Simulation summary

With DFT-LDA, we obtain for Ge6Ti2W (No. 21) (-3% biaxial strain in the (001) plane) a density of states within about 0.2 eV of the Fermi level of 0.317 states/eV per atom.
With DFT-LDA, we obtain for an isolated sheet of Al2GaIn3Se6 (+2.25% uniaxial strain along a shortest lattice vector) (remark: doubtful) an electron affinity of 4.97 eV.
Calculations on MnPS3 (C2/m) (+0.75% uniaxial strain along [010]) with rev-vdW-DF2 yield a longest distance from P to its first shell of neighbours of 2.209 Å and a mean transverse strain of -0.171 %.
Calculations on AsCuF3Li4 (No. 191) (+0.75% uniaxial strain along [0001]) with DFT (PBEsol) (remark: doubtful) yield a mean transverse strain of -0.204 %.
Calculations on Ni2GeSi (P21) (-1.2% biaxial strain in the (001) plane) with DFT (PBEsol) yield a volume of 11.9 Å³/atom.
Calculations on ordered Sn0.25Ge0.125Si0.625 (No. 8) with DFT (PBE) yield a lattice constant a of 8.157 Å, a lattice constant b of 8.214 Å, a lattice constant c of 5.803 Å, a density of 3.848 g/cm³, a mean distance to the nearest neighbour of 2.465 Å and a β of the conventional cell of 90.20 °.
Calculations on TaMo2CrN4 (P3m1) (at 3 GPa) with r2SCAN meta-GGA (remark: doubtful) yield a density of states within about 0.2 eV of the Fermi level of 0.392 states/eV per atom.
With DFT (PBEsol), we obtain for Ba2O6TiZr (No. 225) (+0.5% uniaxial strain along [110]) (remark: doubtful) a hole mass (harmonic mean over directions) of 1.189 m_e.
With DFT (PBEsol), we obtain for PbSe2Ta (No. 187) (at 2 GPa) a resistivity times mean free path, ρλ (in the basal plane) of 13.57 10⁻¹⁶ Ω m² and a resistivity times mean free path, ρλ (along c) of 54.44 10⁻¹⁶ Ω m².
With r2SCAN meta-GGA, we obtain for NdS (No. 225) a density of states within about 0.2 eV of the Fermi level of 1.353 states/eV per atom, a mean Fermi velocity of 2.002 10⁵ m/s, a spin polarisation near the Fermi level of 77.53 % and a largest spin moment on one atom of 2.996 μB.
With DFT (PBEsol), we obtain for CdGeMnO4 (No. 74) a magnetic moment of 0.00 μB/atom.
Calculations on ClCuFeP (No. 25) with DFT (PBE) (remark: doubtful: it includes the strain energy of another functional's geometry) yield a formation energy of -0.09 eV/atom.
Calculations on CsLaS2 (No. 166) (+3% biaxial strain in the (0001) plane) with DFT (PBEsol) yield a lattice constant a of 4.411 Å, a lattice constant c of 23.25 Å, a density of 4.272 g/cm³, a mean distance to the nearest neighbour of 3.074 Å, a shortest distance from Cs to its first shell of neighbours of 3.528 Å and a longest distance from Cs to its first shell of neighbours of 3.528 Å. In experiments on unstrained CsLaS2 (α-NaFeO2 type, R-3m), a = 4.306, c = 24.08 Å (X-ray diffraction).
Calculations on Al5InN5P (No. 156) with DFT (PBEsol) yield a density of 3.868 g/cm³, a mean distance to the nearest neighbour of 1.932 Å, a lattice constant a of 3.275 Å, a lattice constant c of 16.22 Å and a mean distance from the P site to its 3 nearest neighbours of 2.228 Å.
With MACE-MPA-0 (machine-learned potential), we obtain for Y2Zr3Al3 (Amm2) (+1% biaxial strain in the (010) plane) (remark: doubtful: it relaxed to a cell whose proportions differ from the given one's by over 8%) a volume of 22.3 Å³/atom.
Calculations on Ge2NiPt (No. 14) with DFT (PBEsol) yield a volume of 14.6 Å³/atom.
With HSE06@PBE, we obtain for hexagonal GaN (-1% uniaxial strain along [0001]) a calculated band gap of 3.24 eV. Measurements on unstrained GaN (P63mc) find a band gap of 3.39 eV (bulk).
Calculations on Ga4TeSe3 (P3m1) (-2% biaxial strain in the (0001) plane) with PBE+D3(BJ) yield a volume of 25.1 Å³/atom.
Calculations on Li3NbO4 (No. 62) with r2SCAN meta-GGA yield a formation energy of -2.67 eV/atom.
With r2SCAN meta-GGA, we obtain for Sr2VIrO6 (C2/m) a magnetic moment of 0.00 μB/atom.
With DFT (PBEsol), we obtain for N2O3Rb2SSe2 (No. 6) (+0.8% biaxial strain in the (001) plane) an energy relative to the unstrained cell of -0.003 meV/atom and a mean in-plane stress, positive in tension of 0.145 GPa.
Calculations on CuPt2 (No. 140) with DFT (PBEsol) yield a calculated band gap of 0.00 eV.
With DFT (PBEsol), we obtain for ordered Cd0.5Zn0.5S (No. 156) a lowest optical phonon at the zone centre (negative if imaginary) of 52.57 cm⁻¹.
Calculations on H3Mg3P (No. 221) with DFT (PBEsol) yield an elastic constant C44 of 33.61 GPa.
Calculations on cubic BaO3Ti with DFT (PBE) yield a calculated band gap of 1.70 eV. Measurements on it find a band gap of 3.41 eV (thermal gap from high-temperature equilibrium conductivity (above 600 C), conductivity minimum vs PO2).
With GLLB-SC, we obtain for Ruddlesden-Popper O4SnSr2 (No. 139) (-2% biaxial strain in the (001) plane) a hole mass (harmonic mean over directions) of 1.975 m_e.
Calculations on ordered Mg0.5Zn0.5O (No. 156) (-0.5% uniaxial strain along [1-100]) with DFT (PBE) yield a static dielectric constant of 7.8.
Calculations on I-AuBr (+3% biaxial strain in the (001) plane) with optB88-vdW yield an electron effective mass of 0.66 m_e.
With DFT (PBE), we obtain for Hf2O8TiZr (No. 8) (-1% biaxial strain in the (010) plane) a calculated smallest direct gap of 3.152 eV.
Calculations on AlAsIn5P5 (No. 156) (+2.4% uniaxial strain along [1-100], other dimensions held) with PET-OMAD-S (machine-learned potential) yield an energy relative to the unstrained cell of 5.004 meV/atom and a uniaxial stress, positive in tension of 2.612 GPa.
Calculations on B2 AlCo (No. 221) (at 10 GPa) with DFT (PBE) (remark: without LO-TO splitting) yield a highest zone-center phonon of 358 cm-1.
With DFT (PBEsol), we obtain for an isolated sheet of Hf2S6Ti (-0.5% biaxial strain in its plane) an ionization potential of 6.05 eV.